Calculated properties

The (100) face of tetragonal zircon VBiO$_4$ [I4$_1$/amd] (3.7-Å-thick slab) was studied in HSE06, where its theoretical bandgap energy equals 4.71 eV.
Within HSEsol, the (10$\bar{1}$0) face of Ti$_2$Si [P6$_3$/mmc] (3.8-Å-thick slab) is found to have a theoretical bandgap energy of 0.00 eV.
Mn$_4$ScLuC$_4$ [F222] was studied in HSE12s, where its theoretical bandgap energy equals 0.00 eV.
The (010) surface of Ca2Rh2Sb [C2/c] (11.3 Å film) was studied in r2SCAN, where its theoretical bandgap energy equals 0.00 eV.
SrNiCu2 [R-3m] was studied in HSE06, where its theoretical bandgap energy equals 0.00 eV.
Within HSE06, the (100) face of Sc$_4$SbTe$_3$ [I4/mmm] (8.7-Å-thick slab) is found to have a theoretical bandgap energy of 0.00 eV.
Within HISS, the (001) face of Pd$_5$V$_4$ [I4/mmm] (7.4-Å-thick slab) is found to have a theoretical bandgap energy of 0.00 eV.
In the lab, bulk GeO2 (rutile, P42/mnm) shows a band gap of 4.6 eV. The (001) face of α-cristobalite GeO$_2$ (9.0-Å-thick slab) was studied in HSE06, where its theoretical bandgap energy equals 3.95 eV.
Within N12-SX, the (110) surface of CsAlSe2 [Ama2] (11.0 Å film) is found to have a theoretical bandgap energy of 3.32 eV.
BeMg$_3$Po$_4$ [P$\bar{4}$3m] was studied in HSE06, where its theoretical bandgap energy equals 1.79 eV.
Within HSEsol, the (11$\bar{2}$0) face of Ga$_2$ZnAu$_2$La [P$\bar{3}$m1] (4.4-Å-thick slab) is found to have a theoretical bandgap energy of 0.00 eV.
Within HSE03, the (110) face of RuTi$_3$ [P4/mmm] (8.6-Å-thick slab) is found to have a theoretical bandgap energy of 0.00 eV.